First-principles data

According to vdW-DF-C09, Ru2LaGeP (I4mm, #107) (+1% isotropic strain within the (001) plane) has a density of states within about 0.2 eV of the Fermi energy of 0.432 states/eV per atom, an elastic strain energy of 3.063 meV per atom and a mean in-plane stress σ∥ (positive = tensile) of 2.971 GPa.

According to DFT-r2SCAN, CrZnO3 (R-3, #148) has a density of states within about 0.2 eV of the Fermi energy of 0.568 states/eV per atom, a spin polarisation in the vicinity of the Fermi level of 100 % and a highest spin magnetic moment among all atomic sites of 1.939 μ_B.

At the DFT-HSE06 level, YZnAs (P-6m2) shows a density of states within about 0.2 eV of the Fermi energy of 0.118 states/eV per atom.

According to DFT-r2SCAN, CuAgPS4 (I-4, #82) (biaxially strained by -4.5% in the (001) plane, cell otherwise fixed) has a density of states within about 0.2 eV of the Fermi energy of 0.712 states/eV per atom, an elastic strain energy of 26.95 meV per atom and a mean in-plane stress σ∥ (positive = tensile) of -4.684 GPa.

According to DFT (LDA), AlIn3N3P (P3m1, #156) has a density of states within about 0.2 eV of the Fermi energy of 0.108 states/eV per atom.

At the DFT (LDA) level, Mn2FeSi (P4/mmm) shows a density of states within about 0.2 eV of the Fermi energy of 0.976 states/eV per atom, an average vF of 2.665 10⁵ m/s, a spin polarisation in the vicinity of the Fermi level of -8.45 % and a highest spin magnetic moment among all atomic sites of 1.921 μ_B.

At the DFT-PBEsol level, ScCa2C3 (Immm, #71) shows a density of states within about 0.2 eV of the Fermi energy of 0.337 states/eV per atom, a free-carrier plasma energy averaged over all directions of 3.157 eV and a ρ × λ (directional average) of 22.72 10⁻¹⁶ Ω m².

At the r²SCAN+SOC level, Ag5Cu (P4/mmm) shows a density of states within about 0.2 eV of the Fermi energy of 0.265 states/eV per atom.

At the r²SCAN+SOC level, AuBiOSe (Cmme, #67) (lattice fixed to that of YAuOSe) shows a density of states within about 0.2 eV of the Fermi energy of 0.027 states/eV per atom.

According to DFT (LDA), VP2 (vanadium diphosphide) (P6/mmm, #191) has a density of states within about 0.2 eV of the Fermi energy of 0.867 states/eV per atom and an average vF of 4.620 10⁵ m/s.

At the DFT (LDA) level, TaNbCo3Cu (R3m) shows a density of states within about 0.2 eV of the Fermi energy of 1.168 states/eV per atom.

According to HSE12s+SOC, WTaHf2C4 (Cmmm, #65) has a density of states within about 0.2 eV of the Fermi energy of 0.254 states/eV per atom.

At the DFT-HSE06 level, Cu3Au-type Ni3Pt (-1% isotropic strain within the (110) plane) (remark: doubtful: the cell isn't fully relaxed) shows a density of states within about 0.2 eV of the Fermi energy of 0.328 states/eV per atom, a spin polarisation in the vicinity of the Fermi level of -60.04 %, a highest spin magnetic moment among all atomic sites of 1.182 μ_B, an elastic strain energy of -62.91 meV per atom and a mean in-plane stress σ∥ (positive = tensile) of -0.667 GPa.

According to r²SCAN+rVV10+SOC, GaCuAgIr (F-43m, #216) (lattice fixed to that of IrPdCuGa) has a density of states within about 0.2 eV of the Fermi energy of 0.339 states/eV per atom and an average vF of 7.529 10⁵ m/s.

At the DFT (LDA) level, Ag2Ti (P4/nmm, #129) (remark: doubtful) shows a density of states within about 0.2 eV of the Fermi energy of 0.494 states/eV per atom.

According to N12-SX, IrMoZrHf (P4mm, #99) has a density of states within about 0.2 eV of the Fermi energy of 0.491 states/eV per atom and an average vF of 5.730 10⁵ m/s.

According to DFT-r2SCAN, ZnAuPt2 (Pmm2, #25) (lattice fixed to that of Pt2CuZn) has a density of states within about 0.2 eV of the Fermi energy of 0.371 states/eV per atom, an average vF of 6.979 10⁵ m/s, a free-carrier plasma energy averaged over all directions of 6.251 eV and a ρ × λ (directional average) of 10.17 10⁻¹⁶ Ω m².

At the DFT-r2SCAN level, ZnPt2ScLa (I-4m2, #119) (+3% isotropic strain within the (001) plane) shows a density of states within about 0.2 eV of the Fermi energy of 0.721 states/eV per atom, an elastic strain energy of 13.71 meV per atom and a mean in-plane stress σ∥ (positive = tensile) of 3.334 GPa.

According to optB88-vdW, Cd3InZn (Cm, #8) (lattice fixed to that of ZnInGa3) has a density of states within about 0.2 eV of the Fermi energy of 0.400 states/eV per atom.

According to MS1, Al (aluminum) (Cmcm, #63) has a density of states within about 0.2 eV of the Fermi energy of 0.360 states/eV per atom and an average vF of 13.19 10⁵ m/s.

At the rVV10 level, ZnPt5 (C2/m, #12) shows a density of states within about 0.2 eV of the Fermi energy of 0.958 states/eV per atom.

According to DFT-HSE06, Sn2Cu2Ca (C2/m, #12) has a density of states within about 0.2 eV of the Fermi energy of 0.280 states/eV per atom, an isotropic shear modulus μ (Hill approximation) of 31.05 GPa, a Hill-averaged Young's modulus of 80.17 GPa, a Hill-averaged Poisson ratio of 0.291, a longitudinal wave velocity of the polycrystalline aggregate of 4.100 km s⁻¹ and a transverse wave speed cT in a polycrystalline solid of 2.227 km s⁻¹.

At the GAM level, SnSiGe2 (R3m, #160) (-3% isotropic strain within the (0001) plane) shows a density of states within about 0.2 eV of the Fermi energy of 0.060 states/eV per atom, an elastic strain energy of 21.32 meV per atom and a mean in-plane stress σ∥ (positive = tensile) of -4.276 GPa.

According to optB86b-vdW, Sn2La4Ca2ON (I4/mmm, #139) has a density of states within about 0.2 eV of the Fermi energy of 0.692 states/eV per atom.